First-principles data

r²SCAN ΔSCF on r²SCAN+rVV10 geometries run on bare monoclinic HfO2(001), surface Hf atom (bonded to 4 O, and to 2 O of the adsorbate; 0.7 Å below the adsorbate-free surface's top heavy atom) beside reacted hexafluoroacetylacetone (enol) (split into C5HF6O2 (on Hf and O) and H (on O)), coverage 0.95 per nm² (remark: its lab check passed, but had no case like this; the surface is metastable, as it has a lower form; its calibration, in a metal, may not carry over; other products may be lower; less sure for a transition metal in a compound) finished: Hf 4f7/2 binding energy (referenced to the vacuum level of the adsorbate-free surface, calibrated to one measured line) = 21.85 eV